Computed values

## La2Pt3Si5 (space group Ibam)
r²SCAN results
magnetization M: 0.00 Bohr magnetons per atom

## orthorhombic CePt2Si (space group Cmcm)
r²SCAN results
magnetization M: 0.00 Bohr magnetons per atom

## NaBiGa2O6 (space group R3)
r²SCAN results
magnetization M: 0.00 Bohr magnetons per atom

## orthorhombic O5TeZr3 (space group Pmmn)
r2SCAN+rVV10 results
magnetization M: 0.00 Bohr magnetons per atom

## rhombohedral KLi5P2 (space group R-3m)
r²SCAN results
magnetization M: 0.00 Bohr magnetons per atom

## Sn3Ge2As2Te5 (space group P3m1)
rev-vdW-DF2 results
magnetization M: 0.00 Bohr magnetons per atom

## rhombohedral Cr3Na3O8Pb (space group R-3m)
r2SCAN+U results
remark: the magnetic order is undecided
magnetization M: 0.60 Bohr magnetons per atom

## MoCoGe (space group F-43m)
r²SCAN results
magnetization M: 0.33 Bohr magnetons per atom

## orthorhombic SiS2 (space group Ibam)
r²SCAN results
magnetization M: 0.00 Bohr magnetons per atom

## trigonal BiMgO6PdRb (space group P312)
r2SCAN+rVV10 results
magnetization M: 0.00 Bohr magnetons per atom

## SrHgSiS4 (space group Ama2)
GGA-PBE results
magnetization M: 0.00 Bohr magnetons per atom

## tetragonal Cu2Ir3MnPt2 (space group P4/mmm)
r²SCAN results
magnetization M: 0.00 Bohr magnetons per atom

## cubic EuLi3MoN4 (space group P-43m)
r²SCAN results
magnetization M: 0.67 Bohr magnetons per atom

## rhombohedral FrLu2Se4Tl (space group R-3m)
HSEsol results
magnetization M: 0.00 Bohr magnetons per atom

## LiPt2 (space group Fd-3m)
r²SCAN results
magnetization M: 0.00 Bohr magnetons per atom

## orthorhombic NiO6Pt3 (space group Cmmm)
r²SCAN results
magnetization M: 0.00 Bohr magnetons per atom

## monoclinic B2F2O3Sr (space group P21)
GGA-PBE results
magnetization M: 0.00 Bohr magnetons per atom

## monoclinic As2Mn2Na2O9 (space group Cm)
r2SCAN+U results
magnetization M: 0.00 Bohr magnetons per atom

## monoclinic LiOH·H2O (space group C2/m)
r²SCAN results
magnetization M: 0.00 Bohr magnetons per atom

## orthorhombic GaGeNiY6 (space group Immm)
r²SCAN results
magnetization M: 0.00 Bohr magnetons per atom

## tetragonal CaFe3Na3O8Zn (space group P-4)
r²SCAN results
remark: the magnetic order is undecided
magnetization M: 0.31 Bohr magnetons per atom

## hexagonal Cs2F6MgMn (space group P63mc)
r2SCAN+U results
remark: the magnetic order is undecided
magnetization M: 0.00 Bohr magnetons per atom

## orthorhombic GeOSe2Sr (space group P212121)
HSE06+D3 results
magnetization M: 0.00 Bohr magnetons per atom

## monoclinic Ca2NiO6Rh (space group P21/c)
r²SCAN results
remark: the magnetic order is undecided
magnetization M: 0.10 Bohr magnetons per atom